PET-MAD-S 1.6 (machine-learned potential) predicts that tetragonal ordered NaAuTe0.5Se0.5 (P4mm, no. 99) (under an applied pressure of 1 GPa) has a lowest zone-center optical phonon frequency (negative if imaginary) of -61.57 cm^-1. SevenNet-l3i5 (machine-learned potential) predicts that tetragonal PrLuAgZn (P4mm, no. 99) has a lowest zone-center optical phonon frequency (negative if imaginary) of 61.18 cm^-1. GGA-PBEsol predicts that rhombohedral ordered Cd0.25Zn0.75S0.75Se0.25 (R3m, no. 160) has a lowest zone-center optical phonon frequency (negative if imaginary) of 60.61 cm^-1, an average electronic part of the relative permittivity of 6.505 and a static refractive index n(0) averaged over directions of 2.550. RPBE predicts that hexagonal NaCuHg (P-6m2, no. 187) (remark: doubtful: it relaxed to a cell whose proportions differ from the given one's by over 8%) has a lowest zone-center optical phonon frequency (negative if imaginary) of 63.40 cm^-1. MACE-MPA-0 (machine-learned potential) gives hexagonal ordered Si0.25Ge0.75 (P-6m2, no. 187) ([1-100] axis strained uniaxially by +2%) a lowest zone-center optical phonon frequency (negative if imaginary) of 59.46 cm^-1. GGA-PBE predicts that orthorhombic InBPSb (Pmm2, no. 25) has a lowest zone-center optical phonon frequency (negative if imaginary) of 51.04 cm^-1. GGA-PBEsol predicts that cubic Mg2Cd (Fm-3m, no. 225) has a lowest zone-center optical phonon frequency (negative if imaginary) of 175.6 cm^-1. MACE-MPA-0 (machine-learned potential) predicts that Ta3Nb3In2 (Pmm2) has a lowest zone-center optical phonon frequency (negative if imaginary) of 32.20 cm^-1. GGA-PBEsol gives tetragonal ordered MgS0.5Se0.5 (P-4m2, no. 115) ([110] axis strained uniaxially by +1%) a lowest zone-center optical phonon frequency (negative if imaginary) of 96.89 cm^-1, an average electronic part of the relative permittivity of 4.437 and a static refractive index n(0) averaged over directions of 2.107. MACE-MPA-0 (machine-learned potential) gives Ag2CuO3 (C2/c) a lowest zone-center optical phonon frequency (negative if imaginary) of 68.14 cm^-1. GGA-PBEsol predicts that monoclinic W2MoSi6 (C2/m, no. 12) (+1% biaxial strain parallel to (010)) has a lowest zone-center optical phonon frequency (negative if imaginary) of 127.0 cm^-1. PET-OMAD-S (machine-learned potential) gives orthorhombic V3CB2 (Amm2, no. 38) a lowest zone-center optical phonon frequency (negative if imaginary) of 172.3 cm^-1.